Within DFT-r2SCAN, Sc3AlC (P63/mmc) is found to have a density of states within about 0.2 eV of the Fermi level of 0.277 states/eV per atom.

Within DFT-r2SCAN, La3Bi6Sb2As (C2/m) is found to have a density of states within about 0.4 eV of the Fermi level of 0.528 states/eV per atom, a highest zone-centre vibration of the computed cell of 137.6 cm⁻¹ and an energy of mixing from LaBi2Sb and LaBi2As in the P4/mmm structure of -2.432 meV/atom.

Sn5GeSi3C3 (Cm) was studied in MACE-MPA-0 (machine-learned potential), where its longitudinal speed of sound in a polycrystal equals 5.040 km/s, its transverse speed of sound in a polycrystal equals 2.514 km/s and its elastic Debye temperature equals 306.6 K.

Within PET-OMat-S (machine-learned potential), Y3Fe2Cd (P4/mmm) (remark: without LO-TO splitting) is found to have a highest zone-center phonon of 176 cm-1.

potassium hexafluorotantalate(V) (KTaF6) (Fm-3m) was studied in N12-SX, where its theoretical smallest direct gap equals 8.914 eV.

Within DFT-HSE06, Mg3CdSSeTe2 (Cm) (under 2 GPa pressure) is found to have a theoretical band gap of 2.46 eV.

LuScV2O8 (I-4m2) was studied in DFT-HSE06, where its lowest optical phonon at the zone centre (negative if imaginary) equals 109.1 cm⁻¹.

Within DFT-r2SCAN, tricalcium dibismuthide (Ca3Bi2) (R-3) (remark: without LO-TO splitting) is found to have a highest zone-center phonon of 210 cm-1.

SrCuYS3 (Cmcm) was studied in DFT-r2SCAN, where its formation energy equals -1.98 eV/atom.

Cu3UO4 (I4/mmm) was studied in LDA+U (remark: doubtful), where its density of states within about 0.2 eV of the Fermi level equals 0.077 states/eV per atom and its spin polarisation near the Fermi level equals 8.98 %.

Within r²SCAN+SOC, Pt3SiGe4 (R3m) is found to have a volume of 19.4 Å³/atom.

Within DFT-r2SCAN, Ba2PdCu (Amm2) is found to have a transverse speed of sound in a polycrystal of 1.465 km/s and an elastic Debye temperature of 153.8 K.

AuTlBr4 (C2/m) was studied in rVV10, where its formation energy equals -0.65 eV/atom.

AuCoSe2 (P63/mmc) was studied in DFT-PBEsol, where its volume equals 19.0 Å³/atom.

SrAs2S4 (P1) was studied in MS-PBEl, where its volume equals 28.2 Å³/atom.

Within DFT-HSE06, MgHg4STe4 (Imm2) is found to have a volume of 32.7 Å³/atom.

Sc2PSb (P4/mmm) was studied in MACE-MPA-0 (machine-learned potential), where its volume equals 22.3 Å³/atom.

Cs2PbF6 (P-3m1) was studied in DFT-r2SCAN, where its lattice constant a equals 6.429 Å, its lattice constant c equals 5.001 Å, its density equals 5.446 g/cm³, its mean distance to the nearest neighbour equals 2.306 Å, its shortest distance from F to its first shell of neighbours equals 2.080 Å and its longest distance from F to its first shell of neighbours equals 2.080 Å.

GaHCl (I4/mmm) was studied in DFT-r2SCAN, where its lowest optical phonon at the zone centre (negative if imaginary) equals 24.89 cm⁻¹, its mean electronic relative permittivity equals 3.322, its long-wavelength refractive index (mean over directions) equals 1.823 and its birefringence (extraordinary less ordinary index) equals -0.300.

Within DFT-r2SCAN, ordered Cd0.5Hg0.5S (P-4m2) (under 2 GPa pressure) (remark: without LO-TO splitting) is found to have a highest zone-center phonon of 293 cm-1.

PNO (Cc) (biaxially strained by +3% in the (001) plane) was studied in vdW-DF-C09, where its energy relative to the unstrained cell equals 4.190 meV/atom and its mean in-plane stress, positive in tension equals 1.892 GPa.

BaCuAgSnGe (C2) (with the lattice vectors of BaAuAgSnGe) was studied in HSEsol, where its density of states within about 0.2 eV of the Fermi level equals 0.318 states/eV per atom.

Ca2SiO4 (Pbam) was studied in SevenNet-0 (machine-learned potential), where its formation energy equals -2.81 eV/atom. When Ca2SiO4 (monoclinic, P21/c) is measured, the formation enthalpy is -2308 kJ/mol.

Within r²SCANh, BaAgBiTe3 (P21/m) (with the lattice vectors of BaAgBiSe3) is found to have a theoretical smallest direct gap of 1.833 eV.